{"formula": "rock-salt ScN", "sg": "Fm-3m", "case": "-1.5% biaxial strain in the (110) plane", "xc": "HSE06 hybrid DFT", "softest optical mode frequency at q = 0 (negative if unstable) [cm^-1]": 314.1}
{"formula": "B₅N₂SbPAs", "sg": "Cm", "xc": "DFT (PBEsol)", "remark": "doubtful: the cell and its end members may not have kept one structure", "mixing enthalpy with respect to Cm B₅N₂P₂As and Cm B₅N₂Sb₂As [meV/atom]": 12.29}
{"formula": "Ti₄TaC₄", "sg": "I4/m", "xc": "r2SCAN meta-GGA", "softest optical mode frequency at q = 0 (negative if unstable) [cm^-1]": 142.0}
{"formula": "PdInSn", "sg": "P6₃mc", "xc": "PET-OMat-S (machine-learned potential)", "Voigt–Reuss–Hill shear modulus [GPa]": 12.16, "modulus of elasticity (Hill average) [GPa]": 34.26, "elastic stiffness coefficient c11 [GPa]": 75.96, "elastic stiffness coefficient c12 [GPa]": 64.45, "elastic stiffness coefficient c13 [GPa]": 49.60, "elastic stiffness coefficient c33 [GPa]": 82.66}
{"formula": "LaYPdGa", "sg": "Amm2", "xc": "DFT (PBEsol)", "softest optical mode frequency at q = 0 (negative if unstable) [cm^-1]": 59.41, "electron-phonon interaction constant lambda": 0.579, "electronic mean free path at room temperature [nm]": 2.758}
{"formula": "ScInPbCl₆", "sg": "P312", "case": "on the lattice of ScInPbBr6", "xc": "DFT (PBEsol)", "remark": "without LO-TO splitting", "ω_max(Γ) [cm^-1]": 250}
{"formula": "SrTiPt2Ga", "sg": "I-4m2", "case": "-0.5% biaxial strain in the (001) plane", "xc": "r2SCAN meta-GGA", "remark": "without LO-TO splitting", "ω_max(Γ) [cm^-1]": 248}
{"formula": "B2 PdIn", "case": "-0.8% uniaxial strain along [110]", "xc": "mBEEF", "density of electronic states g(E) within roughly 0.2 eV on either side of the Fermi level [states/eV per atom]": 0.306, "avg. Fermi velocity vF [10⁵ m/s]": 11.24, "elastic strain energy [meV/atom]": 0.272, "σ (uniaxial, tension positive) [GPa]": -0.769}
{"formula": "ScAuAg", "sg": "I4mm", "case": "+1% uniaxial strain along [110]", "xc": "PET-MAD-S 1.6 (machine-learned potential)", "remark": "without LO-TO splitting", "ω_max(Γ) [cm^-1]": 218}
{"formula": "B2 cadmium oxide", "xc": "HSE06 hybrid DFT", "remark": "doubtful: it includes the strain energy of another functional's geometry", "E_form [eV/atom]": -0.60, "expt.": "CdO (rock-salt): formation enthalpy = -257 kJ/mol (298 K)"}
{"formula": "RhAg₂Ga", "sg": "P4/mmm", "xc": "PET-MAD-S 1.6 (machine-learned potential)", "E_form [eV/atom]": -0.14}
{"formula": "Cs₂CaZn₂Se₃S", "sg": "Cm", "xc": "rev-vdW-DF2", "remark": "doubtful", "hole conductivity effective mass (directional harmonic mean) [m₀]": 0.624}
{"formula": "YTeF", "sg": "Cmcm", "xc": "HSE06 hybrid DFT", "E_form [eV/atom]": -2.85}
{"formula": "SOCl₂ (thionyl chloride)", "sg": "P2₁/m", "xc": "DD-RSH-CAM", "calculated minimum direct energy gap [eV]": 6.862}
{"formula": "CaAgAsO₄", "sg": "Cmcm", "xc": "HSE06 hybrid DFT", "volume per atom [Å³/atom]": 14.0}
{"formula": "ordered Cs₀.₄Rb₀.₆H", "sg": "C2/m", "xc": "HSE06 hybrid DFT", "calculated minimum direct energy gap [eV]": 3.665}